Calculated properties

Calculations on S impurity at the Sigma 11 (332) symmetric tilt boundary about [1-10] in fcc Cu (Cu substitutional site, 0.7 Å off the boundary plane, 1 solute/1.20 nm²) with DFT-r2SCAN (remark: this method missed its lab check) yield an E<sub>seg</sub> relative to a substitutional site in bulk Cu (negative if bound) of -0.38 eV.